NbWS2Te2, neutral tungsten vacancy (VW) in a sheet, cell size N_atoms = 36 by PBEsol → DOS within ~0.4 eV of EF 0.481 states/eV per atom
LaPdGaN (P4/nmm), neutral palladium vacancy (VPd), cell size N_atoms = 32 by HSE12 → DOS within ~0.4 eV of EF 0.262 states/eV per atom
YSc3Cu4 (P4/mmm), niobium replacing scandium (NbSc) (site 3 of 3), 1 of 12 replaced by r2SCAN (remark: doubtful: the average over energy may be far from the value at the Fermi level itself, and can even change the other way) → DOS within ~0.4 eV of EF 0.718 states/eV per atom
MgPd2Cu (I4/mmm), gold replacing palladium (AuPd) (site 1 of 2), 1 of 16 replaced by r²SCAN+SOC → DOS within ~0.4 eV of EF 0.245 states/eV per atom
Sc2Rh4ZnGa (P4/mmm), neutral Ga vacancy, 32-atom cell by r2SCAN → DOS within ~0.4 eV of EF 0.406 states/eV per atom
Ca2Au3Bi (P6/mmm) by r²SCAN+SOC (remark: doubtful) → DOS within ~0.4 eV of EF 0.347 states/eV per atom
ScB4 (P4/mbm) by HSE06 → DOS within ~0.4 eV of EF 0.101 states/eV per atom
Pd3CuZn2 (P4/mmm) by r²SCAN-L → DOS within ~0.4 eV of EF 0.284 states/eV per atom